DFT-r2SCAN predicts that KNaPd2P4 (P-1) has a formation energy per atom of -0.47 eV atom⁻¹.
DFT-r2SCAN gives V$_5$Ni$_2$Ru (Pmm2, no. 25) a D$_{calc}$ of 7.81 g cm⁻³, a ΔE vs. competing phases of 91 meV per atom, a cohesive energy E$_c$ of 5.05 eV atom⁻¹ and a density of states at the Fermi level of 1.00 per eV per atom.
DFT-r2SCAN predicts that Gd$_8$V$_7$O$_{24}$ (P$\bar{1}$, no. 2) has a G of 83 GPa and a Young modulus of 213 GPa.
DFT-PBEsol gives SrMgCdP2 (P21/m) a formation energy per atom of -0.81 eV atom⁻¹.
r2SCAN+D4 predicts that HfMo$_6$S$_{14}$I$_4$Br$_2$Cl$_6$ (C2/m, no. 12) has a D$_{calc}$ of 3.91 g cm⁻³ and a ΔE vs. competing phases of 23 meV per atom.
DFT-r2SCAN predicts that CaMg$_2$AsP (P2/c, no. 13) has a formation energy per atom of -1.14 eV atom⁻¹.
DFT-HSE06 predicts that MoSi$_6$PSe$_8$S$_8$ (P1, no. 1) has a computed band-gap energy of 1.39 eV.
r2SCAN+rVV10 predicts that Ti$_3$Te$_2$S$_4$ (R$\bar{3}$m, no. 166) has a net spin moment of 0.00 Bohr magnetons per atom.
DFT-r2SCAN predicts that TiPt$_5$Al (P4/mmm, no. 123) has a bulk elastic modulus of 217 GPa.
DFT-PBEsol predicts that TiVN$_2$ (R$\bar{3}$m, no. 166) has a net spin moment of 0.00 Bohr magnetons per atom.
DFT-r2SCAN gives HfZrBeGe$_3$Se (P4/nmm, no. 129) a volume of 17.1 Å³/atom.
r2SCAN+U gives SrLaAlTiO$_6$ (R3, no. 146) a net spin moment of 0.00 Bohr magnetons per atom.
DFT-r2SCAN gives TcTa2B2 (Pmmn) a volume of 11.8 Å³/atom.
DFT-r2SCAN gives Li$_5$Ni$_3$N$_3$ (P$\bar{6}$2m, no. 189) a G of 51 GPa and a Young modulus of 127 GPa.
DFT-r2SCAN predicts that Lu$_2$Co$_2$I (P6$_3$/mmc, no. 194) has a G of 31 GPa and a Young modulus of 79 GPa.
DFT-r2SCAN predicts that CsPr$_2$Te$_2$I$_3$ (Cmcm, no. 63) has a volume of 45.6 Å³/atom.